First-principles data

| formula | system | method | remark | areal density of contacts from the film's N to the electrode's Mo [per nm²] | shortest length of contacts from the film's N to the electrode's Mo [Å] | mean length of contacts from the film's N to the electrode's Mo [Å] | areal density of contacts from the film's Ga to the electrode's Mo [per nm²] | shortest length of contacts from the film's Ga to the electrode's Mo [Å] | mean length of contacts from the film's Ga to the electrode's Mo [Å] |
|---|---|---|---|---|---|---|---|---|---|
| a shorted capacitor of wurtzite GaN (0001) between Mo-ended MoN(0001) electrodes | 8 cation planes thick, NiAs-type MoN strained to fit the film, single domain, at the interface that the polarization points toward | r2SCAN+rVV10 | not checked against measurements; an interface reacted; the film reconstructed here | 34.2 | 2.10 | 2.11 | 26.6 | 2.67 | 2.83 |